Computed values

According to r2SCAN+rVV10, ZnRu₂Y₂ [Immm, No. 71] (sheared by +3.6% between the [010] and [100] axes) has an electronic density of states near the Fermi level (within about 0.2 eV) of 0.801 states/eV per atom, an energy difference ΔE with respect to the unstrained lattice of 3.528 meV/atom and a τ of 1.636 GPa.

At the GGA-PBEsol level, NbZrBa₂O₆ [Fm3̄m, No. 225] (under 6 GPa) shows an electronic density of states near the Fermi level (within about 0.2 eV) of 0.196 states/eV per atom.

At the HSE level, ZnGa₂In [R3̄m, No. 166] shows an electronic density of states near the Fermi level (within about 0.2 eV) of 0.333 states/eV per atom and a Fermi velocity averaged over the Fermi surface of 14.41 10⁵ m/s.

According to optB88-vdW, WHfB₂ [Amm2, No. 38] has an electronic density of states near the Fermi level (within about 0.2 eV) of 0.173 states/eV per atom and a Fermi velocity averaged over the Fermi surface of 4.861 10⁵ m/s.

According to HSE, Ag₅Ti [P4/mmm, No. 123] (in the HfAg₅ lattice) has an electronic density of states near the Fermi level (within about 0.2 eV) of 0.353 states/eV per atom, a spin polarisation in the vicinity of the Fermi level of 8.47 % and a maximum site-projected spin moment of 1.210 μ_B.

According to r²SCAN, Ta3W2 [R-3m] has an electronic density of states near the Fermi level (within about 0.2 eV) of 0.812 states/eV per atom.

At the LDA level, AuCa [Cmcm] shows an electronic density of states near the Fermi level (within about 0.2 eV) of 0.553 states/eV per atom.

At the r2SCAN+D3(BJ) level, ZnGaYLa [F4̄3m, No. 216] (in the LaYGaAl lattice) shows an electronic density of states near the Fermi level (within about 0.2 eV) of 0.757 states/eV per atom and a Fermi velocity averaged over the Fermi surface of 3.300 10⁵ m/s.

According to HSE, InNi₂Mg [P6₃/mmc, No. 194] has an electronic density of states near the Fermi level (within about 0.2 eV) of 0.482 states/eV per atom.

At the vdW-DF-cx level, Cu3Au-type Ir₃Ta (under 2 GPa) shows an electronic density of states near the Fermi level (within about 0.2 eV) of 0.365 states/eV per atom and a Fermi velocity averaged over the Fermi surface of 6.169 10⁵ m/s.

At the rVV10 level, La₄AsPCl₄ [C2/m, No. 12] shows an electronic density of states near the Fermi level (within about 0.2 eV) of 0.392 states/eV per atom.

At the LAK level, InTi₂Si [P4/mmm, No. 123] shows an electronic density of states near the Fermi level (within about 0.2 eV) of 0.481 states/eV per atom.

According to optB88-vdW, Ag₈W [I4/mmm, No. 139] has an electronic density of states near the Fermi level (within about 0.2 eV) of 0.513 states/eV per atom.

At the r²SCAN level, Au₂Pd₃Ca [P6/mmm, No. 191] shows an electronic density of states near the Fermi level (within about 0.2 eV) of 0.442 states/eV per atom, a Drude plasma energy ħω_p averaged over directions of 4.564 eV, a basal-plane Drude plasma energy ħω_p of 3.922 eV, an ωp ∥ c of 5.631 eV, a (ρλ)_avg over directions of 15.16 10⁻¹⁶ Ω m² and a bulk resistivity × MFP, basal plane of 17.44 10⁻¹⁶ Ω m².

At the GGA-PBEsol level, SnGa [C2/m, No. 12] shows an electronic density of states near the Fermi level (within about 0.2 eV) of 0.465 states/eV per atom.

At the GGA-PBEsol level, hexagonal NiSb shows an electronic density of states near the Fermi level (within about 0.2 eV) of 0.520 states/eV per atom and a Fermi velocity averaged over the Fermi surface of 6.572 10⁵ m/s.

At the HLE17 level, Pt₂PdTeS₄Se [P1, No. 1] shows an electronic density of states near the Fermi level (within about 0.2 eV) of 0.244 states/eV per atom.

According to LDA, Ta4Nb3 [P6/mmm] (-3.6% biaxial strain in the (0001) plane, other dimensions held) has an electronic density of states near the Fermi level (within about 0.2 eV) of 0.820 states/eV per atom.

At the SG4 level, CuMoV₂ [Fm3̄m, No. 225] shows an electronic density of states near the Fermi level (within about 0.2 eV) of 1.269 states/eV per atom.

At the sX-LDA level, ScY₂CuN [P4/mmm, No. 123] shows an electronic density of states near the Fermi level (within about 0.2 eV) of 0.532 states/eV per atom.

According to LDA, HgBe3S2Te2 [P3m1] (remark: doubtful: it relaxed to a cell whose proportions differ from the given one's by over 8%) has an electronic density of states near the Fermi level (within about 0.2 eV) of 0.241 states/eV per atom.

At the LDA level, MgYCu2Si2 [P-3m1] (on the lattice of MgYPt2Si2) shows an electronic density of states near the Fermi level (within about 0.2 eV) of 0.337 states/eV per atom.

At the r²SCAN level, PbSi₄C [Imm2, No. 44] (-1.2% [010] uniaxial strain) shows an electronic density of states near the Fermi level (within about 0.2 eV) of 0.244 states/eV per atom, an energy difference ΔE with respect to the unstrained lattice of 1.156 meV/atom and a uniaxial normal stress (compression negative) of -1.660 GPa.

According to rMS-RPBEl, Y₂GeC [R3̄m, No. 166] has an electronic density of states near the Fermi level (within about 0.2 eV) of 0.258 states/eV per atom and a Fermi velocity averaged over the Fermi surface of 6.585 10⁵ m/s.

At the optB86b-vdW level, Sc₄As₃Se [Pm3̄m, No. 221] shows an electronic density of states near the Fermi level (within about 0.2 eV) of 0.237 states/eV per atom.

According to HSE, WNb₃Ta₄ [P4/mmm, No. 123] has an electronic density of states near the Fermi level (within about 0.2 eV) of 1.068 states/eV per atom.

At the GGA-PBEsol level, Cu₆Mg₂C [Fm3̄m, No. 225] (remark: doubtful) shows an electronic density of states near the Fermi level (within about 0.2 eV) of 0.335 states/eV per atom.

At the r²SCAN level, In2AlNSb2 [P3m1] shows an electronic density of states near the Fermi level (within about 0.2 eV) of 0.165 states/eV per atom, a Drude plasma energy ħω_p averaged over directions of 2.074 eV, a basal-plane Drude plasma energy ħω_p of 2.233 eV, an ωp ∥ c of 1.712 eV, a (ρλ)_avg over directions of 63.81 10⁻¹⁶ Ω m² and a bulk resistivity × MFP, basal plane of 56.59 10⁻¹⁶ Ω m².

According to MS-PBEl, CaCu2Si2N [I4/mmm] has an electronic density of states near the Fermi level (within about 0.2 eV) of 0.267 states/eV per atom.

According to r²SCAN, ZrRuNiMg [F-43m] (on the lattice of ZrRuNiIn) has an electronic density of states near the Fermi level (within about 0.2 eV) of 0.312 states/eV per atom, a Fermi velocity averaged over the Fermi surface of 3.505 10⁵ m/s and a (ρλ)_avg over directions of 32.60 10⁻¹⁶ Ω m².

According to LDA, AuPdZr₂ [P4/mmm, No. 123] has an electronic density of states near the Fermi level (within about 0.2 eV) of 0.960 states/eV per atom and a Fermi velocity averaged over the Fermi surface of 5.294 10⁵ m/s.

At the OFR2 level, ordered Ta₀.₅Nb₀.₅N [Pmc2₁, No. 26] shows an electronic density of states near the Fermi level (within about 0.2 eV) of 0.272 states/eV per atom.